DFT results

- La2NiZn5 (No. 63): r2SCAN meta-GGA computed energy band gap 0.00 eV
- C4H6ClN3Zn (No. 14): r2SCAN+rVV10 computed energy band gap 5.07 eV
- HoAu3Al7 (R-3c): r2SCAN meta-GGA (remark: 4f levels left out) computed energy band gap 0.00 eV
- Hg3Te2I2 (No. 15): HSE06 hybrid DFT computed energy band gap 2.24 eV; vs experimental value: band gap = 2.1 eV (monoclinic)
- Fe3Co2Ni3 (Immm): HSE06 hybrid DFT computed energy band gap 0.00 eV
- KSrSb (P4/nmm): r2SCAN+rVV10 computed energy band gap 1.71 eV
- ZrPd6Si4 (P-6m2): HSE06 hybrid DFT computed energy band gap 0.00 eV
- MnCr2GeS6 (R3): HSE06 hybrid DFT computed energy band gap 1.28 eV
- Cs2(N3)Cl (No. 127): HSE06 hybrid DFT computed energy band gap 5.17 eV
- Rb2SnTe2Se (No. 2): HSE06 hybrid DFT computed energy band gap 2.27 eV
- Fe(HF2)F2 (No. 15): HSE06 hybrid DFT computed energy band gap 5.18 eV
- Ag2Au6Sb (Cmmm): r2SCAN meta-GGA computed energy band gap 0.00 eV
- TlAgSn2Cl6 (P1): r2SCAN+rVV10 computed energy band gap 2.92 eV
- Mg2CuZn (No. 63): r2SCAN meta-GGA computed energy band gap 0.00 eV
- KGe2Cl5 (No. 140): HSE06 hybrid DFT computed energy band gap 3.49 eV
- FeCuSb (No. 12): r2SCAN meta-GGA computed energy band gap 0.00 eV
- Pr2AuP2O (C2/m): HSE06 hybrid DFT (remark: 4f levels left out) computed energy band gap 0.00 eV
- RuO2F2 (No. 92): HSE06 hybrid DFT computed energy band gap 0.00 eV
- Tl3Mg2SnF9 (P-3m1): HSE06 hybrid DFT computed energy band gap 4.23 eV
- AgBeCl3 (No. 14): HSE06 hybrid DFT computed energy band gap 4.72 eV
- Cu4Se3Br (No. 31): HSE06 hybrid DFT computed energy band gap 0.00 eV
- Sr3InRhO6 (No. 167): HSE06 hybrid DFT computed energy band gap 3.31 eV
- chalcopyrite ZnSiSb2: HSE06 hybrid DFT computed energy band gap 1.18 eV
- LaTaN3 (No. 1): r2SCAN meta-GGA computed energy band gap 1.75 eV
- Tl2PbPuBr8 (No. 10): HSE06 hybrid DFT computed energy band gap 0.85 eV
- BaCa2MgTe4 (No. 63): HSE06 hybrid DFT computed energy band gap 2.07 eV
- Ti5NbZn2 (I4/mmm): r2SCAN meta-GGA computed energy band gap 0.00 eV
- Rb2CdU3S8 (No. 160): HSE06 hybrid DFT computed energy band gap 2.16 eV
- Ba2Sr2Sn15 (No. 166): r2SCAN meta-GGA computed energy band gap 0.00 eV
- Pb3Zn3PoO6(PO4)2 (No. 150): r2SCAN meta-GGA computed energy band gap 2.63 eV
- Ti6IrP2 (P-62m): r2SCAN meta-GGA computed energy band gap 0.00 eV
- AgI4 (No. 1): HSE06 hybrid DFT computed energy band gap 1.70 eV